Hf [P6<sub>3</sub>/mmc], hydrogen interstitial defect (H<sub>i</sub>), energetically preferred site, H with 4 neighboring Hf; r2SCAN; shortest H-Hf interatomic distance: 1.98 angstrom; d(H–nearest ideal Hf site): 1.93 angstrom
HfN [Fm-3m], hydrogen interstitial defect (H<sub>i</sub>), most stable position, H coordination: 4 Hf + 4 N; r2SCAN; shortest H-Hf interatomic distance: 1.92 angstrom; shortest H-N interatomic distance: 2.10 angstrom; d(H–nearest ideal N site): 1.95 angstrom